Q: What does HSE06 hybrid DFT give for a nearest-neighbor Sr(La)–Va(O) pair in A-La2O3?
A: The pairing energy for Sr(La)′ + Va(O)^•• ⇌ (Sr(La)-Va(O))^• (isolated defects minus complex) is 0.37 eV, the pairing energy for Sr(La)′ + Va(O)^• ⇌ (Sr(La)-Va(O))^× (isolated defects minus complex) is 0.20 eV, the pairing energy for Sr(La)′ + Va(O)^× ⇌ (Sr(La)-Va(O))′ (isolated defects minus complex) is 0.00 eV and the pairing energy for Sr(La)′ + Va(O)′′ ⇌ (Sr(La)-Va(O))′′′ (isolated defects minus complex) is -0.22 eV.

Task: estimate the r2SCAN with HSE06 band edges result for Zr(Mg) in Mg1 Se8 Zn7 [#216] (remark: further charges may be stable).
Answer: no. of unpaired e⁻ (charge +2) 0.00, no. of unpaired e⁻ (charge +1) 1 and no. of unpaired e⁻ (charge 0) 2